{"compound": "Ga₃Co₂La₃", "space_group": "C2/m, No. 12", "system": "(100) facet, terminated by Ga over La and, on the other side, terminated by LaGa over Ga", "method": "DFT-r2SCAN", "mean surface energy [J/m²]": 0.74, "mean tensile surface stress averaged over directions [N/m]": 1.3}
{"compound": "CdAs₂", "space_group": "I4₁22, No. 98", "system": "Te_{As} center", "method": "r²SCAN+rVV10 with HSE06 band edges", "remark": "further charges may be stable", "transition level above valence band (+1/0) [eV]": 0.92, "transition level below conduction band (+1/0) [eV]": 0.01}
{"compound": "Al₁₀ZnO₁₆", "space_group": "R3m, No. 160", "system": "Hᵢ center, in the growth that favours it most", "method": "r²SCAN with HSE06 band edges", "remark": "further charges may be stable", "formation energy with Fermi level at valence band top (charge +1) [eV]": -2.57, "formation energy with Fermi level at valence band top (charge -1) [eV]": 7.37}
{"compound": "InGaZnO4", "space_group": "P2/m", "system": "Li on Zn's site next to a vacancy of In, an ordered alloy", "method": "DFT-HSE06", "remark": "the host may rearrange around Li_Zn–v_In(-1); Li_Zn–v_In can rearrange into a lower defect", "net spin moment (charge -1) [μB]": 1}
{"compound": "NbTeS₄", "space_group": "P1̄, No. 2", "method": "DFT-HSE06", "calculated layer band gap [eV]": 1.13}
{"compound": "α-W₂HfO₈", "system": "(100) facet, terminated by 2 O over O and W", "method": "DFT-r2SCAN", "surface energy [J/m2]": 0.7}
{"compound": "wurtz-stannite MnCu₂SiS₄", "system": "(010) facet, terminated by 2 S over 2 Cu, from the bulk band edges", "method": "DFT-HSE06", "electron affinity [eV]": 3.1}
{"compound": "ZnTe", "space_group": "P6₃mc, No. 186", "system": "O_{Te} center, site 2b at 1/3 2/3 0.84", "method": "r²SCAN+rVV10 with HSE06 band edges", "zero phonon line (hole capture at charge -1) [eV]": 1.81, "relaxation energy (hole capture at charge -1) [eV]": 0.11, "mean phonon energy (hole capture at charge -1) [meV]": 22, "lower bound on the Huang Rhys factor (hole capture at charge -1)": 5.1, "classical barrier to nonradiative capture (hole capture at charge -1) [eV]": 6.30, "emission peak if radiative (hole capture at charge -1) [eV]": 1.70}
{"compound": "CoSr₂F₆", "space_group": "P2₁/c, No. 14", "system": "(102̄) facet, terminated by F over F and Sr, from the bulk band edges", "method": "DFT-HSE06", "electron affinity [eV]": 2.0}
{"compound": "AlCoFe₂", "space_group": "Immm, No. 71", "system": "(011) facet, terminated by Fe over Co", "method": "DFT-r2SCAN", "work function [eV]": 4.1}
{"compound": "Pb4ZrTi3O12", "space_group": "I4mm", "system": "(100) surface, ending in ZrTi3O8 over Pb4O4, from the bulk band edges", "method": "DFT-r2SCAN", "electron affinity [eV]": 3.2}
{"compound": "Au₂IrMg₈", "space_group": "C2/m, No. 12", "system": "(201̄) facet, terminated by Mg over Au", "method": "DFT-r2SCAN", "surface energy [J/m2]": 0.9}
{"compound": "BiAsO4", "space_group": "P21/c", "system": "W on As's site", "method": "DFT-HSE06", "transition level above valence band (+1/-1) [eV]": 3.17, "transition level below conduction band (+1/-1) [eV]": 1.65}
{"compound": "SbO₅As", "space_group": "P2₁2₁2₁, No. 19", "system": "electron trapped by its own lattice distortion", "method": "DFT-r2SCAN", "remark": "no self-trapped carrier was found", "trapping energy [eV]": 0.00}
{"compound": "CsOH·2H2O", "space_group": "Pca21", "system": "(110) surface, ending in 2 H (out of OH2) over OH3 (out of O2H4), half a plane of H, OH (out of O2H4), O (out of OH2) and OH", "method": "DFT-r2SCAN", "filled surface states above valence top [eV]": 0.54, "tensile surface stress averaged over directions [N/m]": 0.1}
{"compound": "Al₂Ge₂O₇", "space_group": "C2/c, No. 15", "system": "migration of the Al vacancy, ion charge: 3, path: the easiest that leads in all three directions", "method": "r²SCAN on a learned potential's paths", "migration barrier in all three directions [eV]": 1.94}